## vacancy-compensated Sc-doped Hf$_{0.5}$Zr$_{0.5}$O$_{2}$ (monoclinic, P21/c) with 6.25% Sc on cation sites and 1.56% vacancies on O sites, on a (001) polar-phase template at -2% epitaxial strain, in its own energetically favored orientation, one Hf$_{15}$Zr$_{15}$Sc$_{2}$O$_{63}$ quasirandom configuration
r2SCAN+rVV10 results
average transverse effective charge Z*$_{T}$ of Sc: 3.90 e
average transverse effective charge Z*$_{T}$ of Hf: 5.15 e
average transverse effective charge Z*$_{T}$ of Zr: 5.25 e
average transverse effective charge Z*$_{T}$ of O: -2.60 e